DFT results

According to HSE06, the carbon–vacancy pair (C_Ge–V_Ge) in Ge-I (at the measured lattice, charge -2, spin 1, about Cs symmetry, nucleus: Ge with 1 C at 1.99 Å and 3 Ge at 2.48 to 2.51 Å, 1.99 Å from the atom with the most spin, mean of 3 alike) (remark: the isotropic part lacks core polarization) has a ⁷³Ge isotropic HF parameter a of 6.37 MHz and a uniaxial part (A∥ − A_iso)/2 of the Ge-73 hyperfine tensor of -0.25 MHz.
According to HSE06, an yttrium–vacancy defect pair (Y_Ge–V_O) in alpha-quartz GeO2 (charge 0, spin 1/2, about C1 symmetry, nucleus: Ge with 3 O at 1.77 to 1.82 Å, with the most spin) (remark: this charge is never the stable one; the isotropic part lacks core polarization) has a ⁷³Ge isotropic HF parameter a of -703 MHz and a uniaxial part (A∥ − A_iso)/2 of the Ge-73 hyperfine tensor of -20.9 MHz.